Calculated properties

crystal & space group & theory & remark & result \\
\hline
Ba₂MgB₆O₁₂ & R3̄ & r²SCAN & - & shear modulus 34.9 GPa; Young's modulus 89.3 GPa; Poisson ratio 0.28; density 3.84 g/cm³; hydrostatic bulk modulus 62.2 GPa; universal anisotropy index 3.8 \\
La₈As₄PSe₃ & R3̄m & r2SCAN+rVV10 & metallic, and in good metals electrons carry most of the heat & bulk over shear modulus 1.71; longitudinal sound speed 4.67 km/s; transverse sound speed 2.68 km/s; mean sound speed 2.97 km/s; Debye temperature 289 K; minimum lattice thermal conductivity 0.60 W/(m K) \\
bismuth magnesium selenide Bi₂MgSe₄ & R3̄m & r2SCAN shifted to the HSE06 gap with spin–orbit coupling & - & refractive index at 589 nm (across c) 4.34; refractive index at 589 nm (along c) 4.55 \\
C₂₄H₂₆Cl₂CoN₄O₁₆ & P1̄ & r2SCAN+rVV10 & - & electron effective mass 5.30 electron masses \\
FeSeS & P2/m & r²SCAN & - & elastic constant (C46) -1.2 GPa \\
Ca-Pt-In-Ga compound CaPtInGa & C2/m & r²SCAN & - & volume 21 Å³ per atom \\
lanthanum nickel oxide LaNi₂O₄ & C2/c & r2SCAN+U & - & formation energy -2.0 eV per atom \\
zirconium titanium palladium nitride ZrTi₂PdN & P4/mmm & r²SCAN & - & mean interband ε2 from 800 to 2500 nm 30 \\
Sc-Au-In compound Sc₃Au₂In & P3̄m1 & r²SCAN & - & permittivity at 633 nm (ε1) 0.46; permittivity at 633 nm (ε2) 16 \\
AgGeF₆ & C2/m & r2SCAN+rVV10 & - & energy above hull 31 meV/atom; cohesive energy 3.72 eV/atom; density 4.54 g/cm³ \\
AcRhPO & P4/nmm & r²SCAN & - & electrons per atom (filled shells, P 3p) 3.5; band centre from the Fermi level (filled shells, P 3p) -4.50 eV; electrons per atom (filled shells, O 2p) 4.6; band centre from the Fermi level (filled shells, O 2p) -3.96 eV \\
C₈H₅NO₅ & P2₁/c & r2SCAN+rVV10 & - & mean Bader charge (C) 0.43 e; mean Bader charge (H) 0.13 e; mean Bader charge (O) -0.88 e; mean Bader charge (N) 0.35 e \\